Calculated properties

At the r²SCAN+rVV10 level, the Cu monomer on Ta(110) with a quarter of the first-layer atoms replaced by Ru (remark: the added element's arrangement is assumed) shows a shortest adatom–Ta bond length at the saddle point of the hop with the lowest activation energy of 2.49 Å, a h_TS of the easiest hop (zero at the clean surface's outermost atom) of 2.02 Å, a Bader partial charge at the lowest-barrier hop's transition state of -0.38 e and an absolute Hirshfeld spin moment of the adatom at the saddle point of the easiest hop of 0.00 μ_B.